According to DFT-r2SCAN, orthorhombic TiNb4N14 (titanium niobium nitride) [Cmmm] has a density of 4.17 g/cc, a cohesion energy of 5.81 eV/atom and a density of states at the Fermi level of 0.493 per eV per atom.

At the DFT-r2SCAN level, KBaSnNbO6 [F-43m] shows a density of 5.98 g/cc, a formation energy with respect to competing phases of -9 meV atom⁻¹ and a cohesion energy of 5.59 eV/atom.

According to DFT-PBEsol, trigonal Ir3Zn2Al intermetallic [P-3m1] has a density of 15.23 g/cc, a formation energy with respect to competing phases of 26 meV atom⁻¹ and a density of states at the Fermi level of 0.33 per eV per atom.

According to DFT-r2SCAN, orthorhombic Be1 Ge1 Li2 S4 [C2221] has a density of 2.44 g/cc, a formation energy with respect to competing phases of 40 meV atom⁻¹ and a cohesion energy of 3.88 eV/atom.